1. single Hf atom on free-standing graphene with a mono-H-terminated divacancy (4 rim atoms, one H each): r2SCAN+rVV10 (remark: not checked against measurements; leaving the opening costs more; a lower state that displaces an atom of the sheet isn't counted) cross-layer diffusion barrier from the global-minimum site 1.42 eV
2. isolated Rh atom on a suspended pristine 1H-MoTe2 monolayer: r2SCAN+rVV10 (remark: not checked against measurements) cross-layer diffusion barrier from the global-minimum site 1.81 eV
3. Sn adatom on free-standing 1H-MoS2 monolayer with a Mo monovacancy: r2SCAN+rVV10 (remark: not checked against measurements; leaving the opening costs more) cross-layer diffusion barrier from the global-minimum site 2.05 eV
4. one Ta atom on free-standing monolayer 1H-MoS2 with Nb in place of one Mo: rev-vdW-DF2 on r2SCAN+rVV10 geometries (remark: not checked against measurements; assumes that the spin changes freely; a lower state that displaces an atom of the sheet isn't counted) cross-layer diffusion barrier from the global-minimum site 2.26 eV
5. isolated Mo atom on suspended defect-free single-layer 2H-MoS2, strained 6% biaxially in tension: RPBE on r2SCAN+rVV10 geometries (remark: not checked against measurements; may not be converged; assumes that the spin changes freely) cross-layer diffusion barrier from the global-minimum site 2.02 eV
6. one Ta atom on a free-standing GaS monolayer missing one S atom from its upper face: rev-vdW-DF2 on r2SCAN+rVV10 geometries (remark: not checked against measurements; the top is a crossing of two electronic states; assumes that the spin changes freely) cross-layer diffusion barrier from the global-minimum site 3.94 eV
7. one Al atom on unsupported 1H-MoS2 monolayer at 2% biaxial tensile strain with a closest pair of S vacancies split between the two faces: HSE06+rVV10 on r2SCAN+rVV10 geometries (remark: not checked against measurements) cross-layer diffusion barrier from the global-minimum site 1.72 eV
8. one Nb atom on free-standing pristine monolayer InSe: rev-vdW-DF2 on r2SCAN+rVV10 geometries (remark: not checked against measurements; the highest hop lies on one face, not in the crossing; a lower state that displaces an atom of the sheet isn't counted) cross-layer diffusion barrier from the global-minimum site 0.66 eV